First-principles data

Ba2AuP [R3m] by r²SCAN+SOC (remark: doubtful) → directionally averaged hole effective mass (harmonic mean) 2.401 m₀
TiNbAl2 [P4/mmm], point defect V_{Nb}⁰, 32-atom supercell by DFT (LDA) → average DOS within approximately ±0.4 eV of the Fermi level 0.663 states/eV per atom
Mg5PdIn [P4/mmm], point defect Ag_{In}, substitution level 1/4 by DFT (r2SCAN) → average DOS within approximately ±0.4 eV of the Fermi level 0.359 states/eV per atom
SrCuNiF6 (100) surface [C2], thickness t = 5.4 Å by DFT (r2SCAN) → electron affinity χ 5.32 eV
HfW2C2 [R-3m], Si substituting for C, 1 in 14 by DFT (r2SCAN) → ΔE_sub 2.77 eV
MgVO2 [I41/amd], Na substituting for Mg, 1 in 8 by DFT (r2SCAN) (remark: doubtful) → total magnetization of the cell 0.447 μ_B, largest atomic spin magnetic moment 2.256 μ_B
rhombohedral BaTiO3, point defect Cu_{Ti}, substitution level 1/9 by hybrid DFT (HSE06) (remark: doubtful: it includes the strain energy of another functional's geometry) → ΔE_sub 11.50 eV
Ir6NiGa5, thin (001)-oriented layer, ~13 Å slab cut parallel to {110} of the cubic parent structure, with Al occupying the outermost Ga sites by DFT (LDA) → average DOS within approximately ±0.2 eV of the Fermi level 0.692 states/eV per atom, largest atomic spin magnetic moment 0.001 μ_B
ScPd2Cu, thin (100)-oriented layer, thickness ≈ 10 Å, indexed as {110} in the underlying tetragonal cell, Au substituted for the outermost Cu by DFT-PBEsol → electron work function 4.08 eV
RaBe2P2 (100) surface [I4/mmm], thickness t = 11.3 Å by HISS → calculated E_gap 1.17 eV
Ti3Cu2O [P4_132] by vdW-DF-cx → average DOS within approximately ±0.4 eV of the Fermi level 0.938 states/eV per atom
D022 VPd3 (100) surface [I4/mmm], thickness t = 7.6 Å by PBEsol+DMFT (remark: not the ground state) → largest persistent d-electron local moment in the paramagnet 1.956 μ_B, largest instantaneous d-shell magnetic moment 2.541 μ_B, m*/m_band 2.445